the reaction C2H2* → 2 CH* on Rh(111) precovered with 6.0 CO per nm², 1.01 nm² cell by optB88-vdW//rev-vdW-DF2 (remark: the same calculation in rev-vdW-DF2 missed its lab check on clean surfaces' barriers; the clean surface's value is doubtful) => coverage-induced shift of the transition-state energy from its clean-surface value, both relative to the gas phase 0.03 eV
gas-phase reaction P(NMe2)3 + H2O → P(NMe2)2(OH) + HNMe2 by ωB97M-V//PBE0-D3(BJ) (remark: not checked against measurements) => enthalpy of reaction at 298 K -18.6 kJ/mol, Gibbs free energy of reaction at 298 K and 1 bar -27 kJ/mol, Gibbs free energy of reaction at 500 K and 1 bar -34 kJ/mol, Gibbs free energy of reaction at 700 K and 1 bar -41 kJ/mol
dehydrated amorphous SiO2 with strained, exposed Si sites and 1.4 free OH/nm², O atom (bonded to H and S; donating an H bond to O) of intact adsorbed MeSO3H, at a coverage of 0.69/nm² by PBEsol ΔSCF on r2SCAN+rVV10 geometries (remark: not checked against measurements; one small patch, and a learned potential made the glass; the surface is metastable, as it has a lower form; at best metastable, as a reacted form is lower) => core-level O 1s binding-energy shift (relative to O bonded to H and S in gaseous MeSO3H) 0.02 eV
TiN(111) terminated by a full O overlayer where the next N plane would sit, with one H per three O, reaction OH* + EtOH → OEt* + H2O (EtOH = ethanol), 0.93 nm² supercell, gas pressure 10 Pa by transition-state theory on optB88-vdW//r2SCAN+rVV10 (remark: not checked against measurements) => −kB d ln k_des/d(1/T) of the gaseous product at 250 °C 0.53 eV, log10 k_des (k_des in s⁻¹) for the gaseous product at 250 °C 10.7
a free-standing (001) film of 4 cation layers cut from θ (C2/m) Al2O3, indexed on a 11.8 × 2.9 × 5.6 Å cell, bare by r2SCAN+rVV10 (remark: not checked against measurements; it may have no barrier to the lower form; only metastable; the k-mesh can miss a band edge) => IP (average of both sides) 7.76 eV, average electron affinity (EA) of the top and bottom surfaces 3.20 eV, calculated band gap (counting any surface states) 4.56 eV
GaMe3 adsorbed on bare Ru(0001), coverage 0.99 per nm², reacted: split into GaCH3 (on Ru) and 2 × CH3 (on Ru), 2 Ga-C bonds opened by vdW-DF2 (remark: the same calculation in r2SCAN+rVV10 missed its lab check; other products may be lower) => ΔE_ads, reactive, from the gas phase (exothermic < 0) -1.69 eV
ZrO2:Sc (Pca2₁, 6.25% cation-site substitution, 1.56% of O sites vacant for charge balance), film constrained in plane to the (111) net of the polar phase, biaxially strained by -2%, own lowest-energy orientation, alloy modeled by one Zr30Sc2O63 SQS by DFT-LDA (remark: not checked against measurements) => energy relative to the polar orthorhombic Pca2_1 film -1.0 meV per formula unit
the gas-phase dissociative ionization e⁻ + Te(NMe2)(OH) → Te(NMe2) + OH⁺ + 2 e⁻ by ωB97M-V//ωB97X-D3(BJ) (remark: not checked against measurements) => thermochemical threshold Eth(0 K) 15.69 eV
a single Ru adatom on Mo(110) with Cr in a quarter of its top layer by DFT (PBEsol) (remark: the added element's arrangement is assumed) => ΔEex (exchange with a surface atom) 0.619 eV
polar orthorhombic (Pca21) ZrO2 with Ga on 6.25% of the cation sites and Ta on 6.25% of the cation sites, no applied stress, one SQS realization with cell contents Zr28Ga2Ta2O64 by r2SCAN+rVV10 (remark: not checked against measurements) => average ion-clamped dielectric constant ε∞ 5.05
wurtzite AlN, point defect Al_N, charge +3, spin 1/2, about C1 symmetry, nucleus: N with 4 Al at 1.83 to 1.93 Å, 2.82 Å from the atom with the most spin by r2SCAN on HSE06 geometries (remark: this charge is never the stable one; in a test radical the isotropic part was over 25% off the all-electron value) => isotropic part of the nitrogen-14 hyperfine tensor 19.6 MHz, ¹⁴N anisotropic hyperfine constant b (A∥ = a + 2b) 2.76 MHz
amorphous indium gallium zinc oxide with an atomic ratio of In:Ga:Zn = 2:3:1, In atom (with a share of the trapped electrons; neighbours O at 2.19, 2.21, 2.35 and 2.39 Å; nearest metal Ga at 2.83 Å; 3.14 Å from the defect) at interstitial H (charge -1; as a hydroxyl; nearest metals Ga at 2.5 Å, Ga at 2.6 Å, Ga at 2.6 Å, In at 2.9 Å and In at 2.9 Å) by r2SCAN meta-GGA (remark: not checked against measurements; a learned potential made the glass; it may ionize in a larger cell; metals trap two of the electrons, and in HSE06 such forms are almost never as stable as charge +1; without the cell's charged background, about 0.2 eV higher per unit of positive charge; with the core hole its sign may differ) => initial-state In 1s core-level shift (CLS) from the mean In binding energy in the defect-free film 0.07 eV, defect-induced initial-state shift in the In 1s binding energy of the same atom -0.16 eV
coherent epitaxial film of Al0.25Ga0.75N on the (0001) surface of GaN, Al atom (bonded to 1 H at 1.77 Å and 4 N at 1.92 to 2.00 Å; bonded to the added H; 4.2 Å into the Al0.25Ga0.75N from the interface at the Ga face (0001) of GaN) at interstitial H (charge -1; 4.8 Å into the Al0.25Ga0.75N from the interface at the Ga face (0001) of GaN) in a stack by r2SCAN ΔSCF on HSE06 geometries (remark: atoms' shifts narrowly missed their lab check; one small model of the interface; the alloy is an ordered stand-in; the frozen core made Al's shifts 12% off in test molecules) => ΔBE (Al 2p, same atom, with defect minus without) -0.61 eV
wurtzite GaN with 16.7% La on the cation sublattice, (0001)-oriented film at +2% epitaxial strain, biaxial, one Ga40La8N48 special quasirandom structure, uniform switching through the hexagonal layered (h-BN-type) phase by r2SCAN+rVV10 => volume per cation at the transition state 25.73 Å^3, c/a ratio at the transition state 1.540, calculated band gap (at the transition state) 1.42 eV
O2(a) → 2 O(a) over Ir(111) predosed with O to 5.8 atoms/nm², in-plane cell area 1.03 nm² by harmonic transition-state theory on RPBE//rev-vdW-DF2 (remark: any barrier to entering the layer is left out) => log₁₀ of the reaction probability per gas-surface collision at 300 °C, without blocking by the layer -1.7
a-Y2Si2O7, reaction Si-O + H2O → Si-OH + H-O of one molecule with one Si-O bond, at one 1.7 Å bond picked for a low product, with the attacked Si bonded to 4 O, and the leaving O to 2 Si and 1 Y at angles of 128° and 139° to the bond, in the product by r2SCAN+rVV10 (remark: a learned potential made the glass; other bonds change too) => net Bader charge of the silicon atom under attack 3.22 e, leaving O Bader charge -1.52 e, Bader charge q of the O from the incoming molecule -1.50 e, atoms-in-molecules (AIM) net charge of the transferred hydrogen 0.67 e
BBB/RhAl(110) with mixed Al/Rh termination by optB88-vdW//rev-vdW-DF2 (remark: the same calculation in rev-vdW-DF2 missed its lab check) => formation energy (reference species: BH3(g), H2(g)) -1.31 eV
Si3≡Si• dangling bond near the Si2N2O/Si(001) interface, 1.0 Å into the Si from interface 2, total charge 0, reaction: Si-H → bare Si + H on a nearby anion by r2SCAN meta-GGA (remark: one path at one site in one model; the same calculation in HSE06 missed its lab check) => activation barrier in the forward direction 2.68 eV, Ea,rev 1.33 eV, energy of the final state relative to the initial state 1.34 eV
4H-SiC, P_C-N_C pair, 4H polytype, charge +1, spin 1/2, on the hexagonal site of C and the hexagonal site of C, about C1 symmetry, nucleus: Si with 3 C at 1.87 to 1.89 Å and 1 N at 1.90 Å, 2.74 Å from the atom with the most spin by PBEsol on HSE06 geometries (remark: sensitive to the k-mesh) => integrated spin magnetization in the atom's Voronoi volume 0.075 electrons
neutral Be atom interacting with a neutral Al atom in vacuum, lowest-energy state found, zero impact parameter, as a function of c.m. collision energy by scalar-relativistic LDA (remark: not checked against measurements) => distance of closest approach r0 at E = 1000 eV 0.2294 angstrom, distance of closest approach r0 at E = 3000 eV 0.1222 angstrom
cubic ZrN [Fm-3m], free-standing 1.37 nm thick (100) film, 6 ML, T = 300 K, I ∥ [001] by PBEsol on rescaled r2SCAN geometries (remark: not checked against measurements) => width-normalized ballistic conductance 15.3 G₀/nm, Sharvin conductance per unit area 0.867 ×10¹⁵ S/m², ballistic conductance per unit area normalised by its bulk value 0.819, ratio of electrical conductivity to that of the bulk for a common constant relaxation time 0.761
NH2/NH-terminated amorphous Si3N4 (4.3 NH2/nm², 4.3 NH/nm²), tris(cyclopentadienyl)lanthanum adsorbed, A = 1.16 nm² per cell by transition-state theory on optB88-vdW//r2SCAN+rVV10 (remark: not checked against measurements; one patch of a glass that a learned potential made; the slab has a lower form) => Arrhenius desorption activation energy of the intact molecule at 250 °C 1.62 eV, log10 of the rate coefficient for molecular desorption in s⁻¹ at 150 °C -0.6, log10 of the rate coefficient for molecular desorption in s⁻¹ at 250 °C 3.2, log10 of the rate coefficient for molecular desorption in s⁻¹ at 350 °C 5.7, log10 of the rate coefficient for molecular desorption in s⁻¹ at 450 °C 7.4
T-phase (P42/nmc) HfO2 (110) film with 6 layers of metal ions and vacuum on both sides, indices for (a, b, c) = (3.6, 3.6, 5.2) Å, 1 HCl(ads) per 26 Å² on each side by r2SCAN+rVV10 (remark: not checked against measurements; the film left that phase as it relaxed, and what it became depends on the search) => mean cation Bader charge QB in cation layer 1 from the surface, averaged over the upper and lower faces 2.61 e, mean cation Bader charge QB in cation layer 2 from the surface, averaged over the upper and lower faces 2.65 e, mean cation Bader charge QB in cation layer 3 from the surface, averaged over the upper and lower faces 2.65 e
amorphous InGaZnO4 with a low mass density of 5.24 g cm⁻³, Ga atom (bonded to 4 O; 3.16 Å from the defect) at an O vacancy (charge +2; the missing O was bonded to 1 In and 2 Ga; nearest metals Ga at 1.9 Å, Ga at 2.2 Å, In at 2.7 Å, Ga at 3.2 Å and Zn at 3.5 Å) by r2SCAN meta-GGA (remark: not checked against measurements; a learned potential made the glass; without the cell's charged background, about 0.2 eV higher per unit of positive charge; with the core hole its sign may differ) => initial-state Ga 1s core-level shift (CLS) from the mean Ga binding energy in the defect-free film 0.24 eV, defect-induced initial-state shift in the Ga 1s binding energy of the same atom 0.08 eV
Mo interstitial in a-Si2N2O, averaged over the lowest-energy site in each cell by r2SCAN meta-GGA (remark: not checked against measurements; a learned potential made the glass; the guest binds to a flaw of the glass in some cells; inside a band) => E(3+/2+) - E_VBM -0.36 eV
HfCp2Cl2 adsorbed on bare RuO2(110), coverage 0.85 per nm², reacted: split into HfC10H10Cl (on O and Ru) and Cl (on Ru), 2 Hf-C and 1 Hf-Cl bonds opened by rev-vdW-DF2 (remark: the same calculation in r2SCAN+rVV10 missed its lab check; other products may be lower) => ΔE_ads, reactive, from the gas phase (exothermic < 0) -2.62 eV
reaction SnCl4(PH3)(g) → SnCl4(g) + PH3(g) by PBE0-D3(BJ)//ωB97X-D3(BJ) (remark: not checked against measurements) => bond dissociation energy at 0 K 0.16 eV
amorphous In-Ga-Zn oxide (In:Ga:Zn = 1:1:4), Zn atom (bonded to 4 O; 3.44 Å from the defect) at an O vacancy holding one H (charge -1; as H on metal; the missing O was bonded to 4 Zn; nearest metals Zn at 1.9 Å, Zn at 2.1 Å, Zn at 2.1 Å, Zn at 2.8 Å and Zn at 3.0 Å) by HSE06 on r2SCAN geometries (remark: such values missed their lab check; a learned potential made the glass; it may ionize in a larger cell; metals trap two of the electrons, and in HSE06 such forms are almost never as stable as charge +1) => C_Q(⁶⁷Zn) 24.5 MHz
gaseous WOBr⁻, triplet, anion of: bromooxotungsten by B2GP-PLYP-D3(BJ)//ωB97X-D3(BJ) (remark: the singlet is spin-contaminated, so the true gap is probably about twice this; a ground state's spin is unsure) => singlet–triplet electronic energy gap (ES − ET) 0.27 eV
rhombohedral Zr3O [R32], structure optimized with r2SCAN by HSE06 + Boltzmann transport with a constant mean free path (remark: the same calculation in r2SCAN missed its lab check; so anisotropic that a polycrystal's value can lie far from the mean) => apparent charge-carrier density from the modulus of the mean Hall constant at 295 K 0.848 ×10²² cm⁻³, carrier Hall mobility normalised to a mean free path of 1 nm at 295 K 1.58 cm2/V·s
substitutional Cl on the O site in amorphous In-Zn-O (In:Zn = 2:1), site: O, original coordination: 4 In (2.05, 2.10, 2.20, 2.34 Å) by DD-PBE0 (remark: a learned potential made the glass; not checked against measurements; one site in one model; includes a lasting rearrangement of the glass) => E_CBM - E(+/-) -1.32 eV
OH-covered Cu2O(100) (5.6 bridging OH per nm²), a model for native Cu oxide, reaction [C2H5O]* + Hf(NMe2)4 → NMe2* + [C2H5O]Hf(NMe2)3 (Hf(NMe2)4 = tetrakis(dimethylamido)hafnium) at a full inhibitor layer of ethanol (bound by EtOH + OH* → C2H5O* + H2O; 5.6 per nm²), less one molecule per cell,, A = 1.43 nm² per cell by optB88-vdW//r2SCAN+rVV10 (remark: not checked against measurements; other bonds change too) => net reaction energy with reactants and products at infinite separation 0.64 eV